Calculated properties

* Mg3PbSe4 in Pm-3m: revPBE (remark: doubtful: it includes the strain energy of another functional's geometry) energy of mixing ΔE_mix (reference states: PbSe and MgSe, both in space group Fm-3m) 116.4 meV atom⁻¹